Calculated properties

Within a mean-field microkinetic model on r²SCAN+rVV10//rev-vdW-DF2 (worse than guessing on published processes), thermal ALD of RuAl on Al-terminated RuAl(100) from Ru(C6H6)(chd), then Al(CH3)2Cl, then H2 (doses: 10 Pa for 2 s then 100 Pa for 10 s then 100 Pa for 10 s, with 5 s purges, chd: 1,3-cyclohexadiene) (remark: this model missed its lab check; growth from the precursor alone may be false; the model has no sink for the precursor's carbon, so any that stays limits growth; no growth of RuAl, with solid C favoured; that may be false, as this functional puts deposition too far uphill; not yet steady) is found to have a net Al growth per cycle (200 °C) of 0.0063 atoms/nm² and a net Ru growth per cycle (200 °C) of 0.00 atoms/nm². Within a mean-field microkinetic model on r²SCAN+rVV10//rev-vdW-DF2 (worse than guessing on published processes), thermal ALD of CuAl2 on Al-terminated θ-CuAl2(001) from Cu(hfac)2, then AlH(CH3)2 (doses: 10 Pa for 2 s then 100 Pa for 10 s, with 5 s purges, hfac: hexafluoroacetylacetonate) (remark: this model missed its lab check; the precursor already loosens a ligand as it lands; the model has no sink for the precursor's carbon, so any that stays limits growth; saturation is unsure, as dense layers rebuild the surface; no growth of CuAl2, with solid Al2O3 favoured; that may be false, as this functional puts deposition too far uphill; the co-reactant alone keeps depositing its own metal) is found to have a net Al growth per cycle (100 °C) of 0.00 atoms/nm² and a net Cu growth per cycle (100 °C) of 0.00 atoms/nm². Within a mean-field microkinetic model on optB88-vdW//rev-vdW-DF2 (worse than guessing on published processes), thermal ALD of IrAl on Al/Ir-terminated IrAl(110) using Ir(CH2CHCH2)(CO)3, Al(CH3)2Cl and H2 in sequence (doses: 10 Pa for 2 s then 100 Pa for 10 s then 100 Pa for 10 s, with 5 s purges) (remark: this model missed its lab check; growth from the precursor alone may be false; the model has no sink for the precursor's carbon, so any that stays limits growth; self-limited growth) is found to have a net Al growth per cycle (300 °C) of 5.7 atoms/nm², a net Ir growth per cycle (300 °C) of 4.3 atoms/nm², a net Al growth per cycle (400 °C) of 11 atoms/nm² and a net Ir growth per cycle (400 °C) of 10 atoms/nm². Within a mean-field microkinetic model on r²SCAN+rVV10//rev-vdW-DF2 (worse than guessing on published processes), Al3Sc on Al/Sc-terminated Al3Sc(111) (thermal ALD, dosing order: Sc(Me-amd)3, AlI3, H2) (doses: 10 Pa for 2 s then 100 Pa for 10 s then 100 Pa for 10 s, with 5 s purges, Me-amd: N,N'-dimethylacetamidinate) (remark: this model missed its lab check; the precursor already loosens a ligand as it lands; the model has no sink for the precursor's carbon, so any that stays limits growth; saturation is unsure, as dense layers rebuild the surface; no growth of Al3Sc, with solid AlN favoured; that may be false, as this functional puts deposition too far uphill) is found to have a net Al growth per cycle (100 °C) of 0.00 atoms/nm² and a net Sc growth per cycle (100 °C) of 0.00 atoms/nm². thermal ALD of Al3Ti on Al-terminated Al3Ti(110) from Ti(N(CH3)2)2Cl2, then Al(CH3)3, then H2 (doses: 10 Pa for 2 s then 100 Pa for 10 s then 100 Pa for 10 s, with 5 s purges) was studied in a mean-field microkinetic model on RPBE//rev-vdW-DF2 (worse than guessing on published processes) (remark: this model missed its lab check; growth from the precursor alone may be false; the model has no sink for the precursor's carbon, so any that stays limits growth; saturation is unsure, as dense layers rebuild the surface; no growth of Al3Ti, with solid TiC favoured; that may be false, as this functional puts deposition too far uphill; the co-reactant alone keeps depositing its own metal), where its net Al growth per cycle (300 °C) equals 0.00 atoms/nm² and its net Ti growth per cycle (300 °C) equals 0.00 atoms/nm². Within a mean-field microkinetic model on rev-vdW-DF2 (worse than guessing on published processes), thermal AB-cycle ALD of Al3Ta (A = TaF5, B = Al(C2H5)3) on Al-terminated Al3Ta(110) (doses: 10 Pa for 2 s then 100 Pa for 10 s, with 5 s purges) (remark: this model missed its lab check; whether it grows is reversed if a metal atom can join or leave the film with one halogen; the cycles deposit an excess of the co-reactant's metal, off the film's composition; the co-reactant alone keeps depositing its own metal; the outcome rests on a by-product's vapour pressure, which is very unsure; the cycles swing, perhaps falsely, and their mean is taken) is found to have a net Al growth per cycle (300 °C) of 140 atoms/nm² and a net Ta growth per cycle (300 °C) of 1.4 atoms/nm². Within a mean-field microkinetic model on optB88-vdW//rev-vdW-DF2 (worse than guessing on published processes), thermal ALD of CoAl on Al/Co-terminated CoAl(110) using CoCl2, AlCl3 and H2 in sequence (doses: 10 Pa for 2 s then 100 Pa for 10 s then 100 Pa for 10 s, with 5 s purges) (remark: this model missed its lab check; growth from the precursor alone may be false; saturation is unsure, as dense layers rebuild the surface; no growth of CoAl, with solid CoCl2 favoured; that may be false, as this functional puts deposition too far uphill) is found to have a net Al growth per cycle (100 °C) of 0.00 atoms/nm² and a net Co growth per cycle (100 °C) of 0.00 atoms/nm². Within a mean-field microkinetic model on RPBE//rev-vdW-DF2 (worse than guessing on published processes), ABC-type thermal RhAl ALD on Al/Rh-terminated RhAl(110) (A = RhCl3, B = Al(N(CH3)2)3, C = H2) (doses: 10 Pa for 2 s then 100 Pa for 10 s then 100 Pa for 10 s, with 5 s purges) (remark: this model missed its lab check; growth from the precursor alone may be false; saturation is unsure, as dense layers rebuild the surface; unlimited, CVD-like growth from an endless supply of gas, off the film's composition) is found to have a net Al growth per cycle (200 °C) of 0.00 atoms/nm², a net Rh growth per cycle (200 °C) of 35 atoms/nm², a net Al growth per cycle (300 °C) of 0.00 atoms/nm², a net Rh growth per cycle (300 °C) of 1300 atoms/nm², a net Al growth per cycle (400 °C) of 34 atoms/nm² and a net Rh growth per cycle (400 °C) of 14000 atoms/nm². thermal ALD of NiAl on Al/Ni-terminated NiAl(110) from Ni(acac)2, then Al(N(CH3)2)3, then H2 (doses: 10 Pa for 2 s then 100 Pa for 10 s then 100 Pa for 10 s, with 5 s purges, acac: acetylacetonate) was studied in a mean-field microkinetic model on optB88-vdW//rev-vdW-DF2 (worse than guessing on published processes) (remark: this model missed its lab check; the model has no sink for the precursor's carbon, so any that stays limits growth; saturation is unsure, as dense layers rebuild the surface; no growth of NiAl, with solid Al2O3 favoured; that may be false, as this functional puts deposition too far uphill; not yet steady), where its net Al growth per cycle (300 °C) equals 0.00 atoms/nm² and its net Ni growth per cycle (300 °C) equals 0.034 atoms/nm². thermal atomic layer deposition of TiAl on the Al-terminated (110) surface of γ-TiAl with a TiBr4/Al(CH3)2Cl/H2 pulse sequence (doses: 10 Pa for 2 s then 100 Pa for 10 s then 100 Pa for 10 s, with 5 s purges) was studied in a mean-field microkinetic model on r²SCAN+rVV10//rev-vdW-DF2 (worse than guessing on published processes) (remark: this model missed its lab check; saturation is unsure, as dense layers rebuild the surface; the slab's lower magnetic state isn't used; no growth of TiAl, with solid TiC favoured; that may be false, as this functional puts deposition too far uphill), where its net Al growth per cycle (100 °C) equals 0.00 atoms/nm² and its net Ti growth per cycle (100 °C) equals 0.00 atoms/nm².